First-principles data

When tetragonal Pb2BiTaO6 (P4/mmm) is calculated with DFT-PBE, the lowest zone-center optical phonon frequency (negative if imaginary) is -251.5 cm^-1.
When ScBi2AlO6 (R3) is calculated with SevenNet-l3i5 (machine-learned potential), the lowest zone-center optical phonon frequency (negative if imaginary) is 76.75 cm^-1.
When tetragonal TiCo2Al (P4/mmm) (uniaxially strained by -1.6% along [001]) is calculated with SevenNet-0 (machine-learned potential), the lowest zone-center optical phonon frequency (negative if imaginary) is 119.9 cm^-1.
We ran DFT (LDA) on hexagonal TiGe (P63/mmc) and found that its lowest zone-center optical phonon frequency (negative if imaginary) is 108.3 cm^-1.
We ran DFT-PBE on orthorhombic Cs2Ge2Br3I3 (Pmmm) and found that its lowest zone-center optical phonon frequency (negative if imaginary) is -139.3 cm^-1.
We ran DFT-PBEsol on tetragonal Ba2ZrTiO6 (P4mm) (biaxial ε_∥ = +3%, (001) plane) and found that its lowest zone-center optical phonon frequency (negative if imaginary) is -119.9 cm^-1, its relative permittivity ε_r (electronic contribution, averaged over directions) is 5.420 and its n_avg (long-wavelength limit, mean over directions) is 2.328.
We ran PET-OMat-S (machine-learned potential) on a sheet of CdTiCl6 and found that its lowest zone-center optical phonon frequency (negative if imaginary) is 32.90 cm^-1.
We ran r²SCAN+rVV10 on orthorhombic GeS (Pnma) (biaxial ε_∥ = +3.6%, (100) plane) and found that its lowest zone-center optical phonon frequency (negative if imaginary) is 46.55 cm^-1.
When rhombohedral Pb2Sn2S3Se (R3m) is calculated with DFT (LDA), the lowest zone-center optical phonon frequency (negative if imaginary) is 26.94 cm^-1.
When Ta4C3Si (P63/mmc) is calculated with DFT-r2SCAN, the lowest zone-center optical phonon frequency (negative if imaginary) is 53.65 cm^-1.
We ran DFT-PBE on SnSi3Ge4 (P-43m) (+1% biaxial strain in the (001) plane) and found that its lowest zone-center optical phonon frequency (negative if imaginary) is 70.69 cm^-1.
We ran rigid-ion Morse (force field) on cubic CoAl2O4 (Fd-3m) (biaxial ε_∥ = +3.6%, (001) plane) and found that its lowest zone-center optical phonon frequency (negative if imaginary) is 174.7 cm^-1.
We ran MACE-MPA-0 (machine-learned potential) on tetragonal BiPb2NbO6 (P4/mmm) and found that its lowest zone-center optical phonon frequency (negative if imaginary) is -265.5 cm^-1.
When orthorhombic SiGe (Ama2) (shear strain of +4.5% between the [001] and [010] directions) is calculated with Tersoff (force field), the lowest zone-center optical phonon frequency (negative if imaginary) is 119.2 cm^-1.
When tetragonal NbAs (I41md) (lattice parameters set to NbP values) is calculated with DFT-PBEsol, the lowest zone-center optical phonon frequency (negative if imaginary) is 164.5 cm^-1.
We ran DFT-PBEsol on GaAlNP (P3m1) and found that its lowest zone-center optical phonon frequency (negative if imaginary) is 119.8 cm^-1.